First-principles data

Compound; Case; Method; Remark; Difference of the Ru 3d binding energy from that of gaseous RuO4 (the solid's counted from the Fermi level, and the gas's from the vacuum level) [eV]; Core-level Ru 3d binding-energy shift (relative to the mean line inside the electrode without the defect) [eV]
Ru(0001)–amorphous SiO2–Ru(0001) junction with O added at an areal density of 1.1 nm⁻²; "Ru atom (bonded to 11 Ru at 2.64 to 2.73 Å and 1 Al at 2.77 Å; bonded to the added Al; 2.0 Å into the electrode from the electrode's outer plane) at Al on Ru's site (in the electrode's outer plane) in a stack"; r2SCAN ΔSCF; "atoms' shifts narrowly missed their lab check; one small model of the interface"; -15.29; -0.16